Calculated properties

Within HSE06 on r²SCAN geometries, α-Ga2O3 (R-3c) with In on 3.12% of the Ga sites (1.3×10²¹ cm⁻³) (periodic array of neutral dopants, at the undoped r2SCAN lattice, no spin-orbit coupling) (remark: not checked against measurements) is found to have an energy shift of the top of the valence band on doping, with the cores of the host atoms lined up of -0.005 eV, a remaining spectral weight at the top of the valence band of 98 %, an In character of the VBM of 1.8 %, a doping-induced conduction band edge shift (aligned at the host cores) of 0.004 eV, a spectral weight retained by the conduction band edge of 100 % and an In character of the CBM of 2.5 %.
the reaction C6H6* → cyclo[CCHCHCHCHCH]* + H* on Si/Ti-terminated Ti5Si3(0001) was studied in r²SCAN+rVV10//rev-vdW-DF2 (remark: the same calculation in rev-vdW-DF2 missed its lab check; run without spin, with rev-vdW-DF2's change with spin added; the program warned about an electronic state), where its E_a from the adsorbed reactant equals 1.08 eV and its E_TS − E(gas-phase reactant) equals -0.98 eV.
Mg on Al's site next to Sr on La's site in rhombohedral LaAlO3 [R-3c] (in its lowest form at each charge) was studied in DD-r²SCAN (remark: rough, as the host's stress is far from linear; the pair may not be bound; not checked against measurements), where its lowest diagonal component of the elastic dipole tensor in its principal axes, for charge state -2 and a Fermi level at the valence band edge (positive if it swells the crystal) equals 8.9 eV, its second-largest principal value of the elastic dipole tensor P_ij at q = -2 with the Fermi level at the valence band edge (positive sign for expansion) equals 10.7 eV and its largest principal elastic dipole component, q = -2, Fermi level referenced to and set at the VBM (positive sign for lattice dilation) equals 11.4 eV.
The band of the O-H stretch of weakly hydrogen-bonded OH bonded to Si (one mode per cell) at the reacting site before the step O-Hf(C5H5)(NMe2)(OH)* + H2O → O-Hf(C5H5)(OH)2* + HNMe2 (earlier: HfCp(NMe2)3 binds at O-H and loses NMe2 as HNMe2, then H2O replaces the grafted group's NMe2 with OH, releasing HNMe2) on α-cristobalite SiO2(101) surface with 4.9 single silanol groups per nm² (1.6 nm² cell) was studied in rev-vdW-DF2, where its average length of the bonds undergoing the stretching vibration equals 0.981 Å.
Within detailed balance with unit sticking on rev-vdW-DF2, CH3CH2CH3 adsorbed on the Al-terminated NiAl(100) surface (remark: this method missed its lab check on binding energies) is found to have a log10(k_des/s⁻¹) at 200 °C of 12.3, a log10(k_des/s⁻¹) at 300 °C of 12.6 and a log10(k_des/s⁻¹) at 400 °C of 12.9.
Co diffusing by the vacancy mechanism in cubic RhAl [Pm-3m] (on Al's site, paired with a vacancy of Al) was studied in RPBE on r²SCAN geometries (remark: not checked against measurements; activation energies built on it missed their lab check), where its E_m (3D) equals 2.23 eV and its highest transition-state energy among the impurity hops, referenced to the ground-state impurity–vacancy complex equals 2.23 eV.
The recoil ejection of AsH from the surface of GaAs(110) with a single OH on each outermost Ga and a single H on each outermost As (kick along the outward normal to the group AsH as a whole, which has 3 As-Ga bonds to the surface and whose As lies 2.08 Å below the highest atom, 1.35 nm² cell at 0 K) was studied in r²SCAN+rVV10 on r²SCAN geometries (remark: not checked against measurements), where its frozen-geometry removal energy E_rem of neutral AsH equals 5.56 eV.
A Ga atom (bonded to 4 O; 3.42 Å from the defect) at an O vacancy holding one H (charge +1; as H on metal; the missing O was bonded to 1 In and 2 Zn; nearest metals Zn at 1.9 Å, Zn at 2.0 Å, In at 2.1 Å, In at 3.3 Å and Ga at 3.4 Å) in amorphous In-Ga-Zn oxide (In:Ga:Zn = 3:1:2) was studied in r2SCAN meta-GGA (remark: not checked against measurements; a learned potential made the glass; without the cell's charged background, about 0.2 eV higher per unit of positive charge; with the core hole its sign may differ), where its Ga 1s binding energy shift in the initial-state approximation, relative to the Ga mean in the pristine film equals 0.35 eV and its ΔE_B(Ga 1s, initial state) with respect to the same site in the defect-free cell equals 0.07 eV.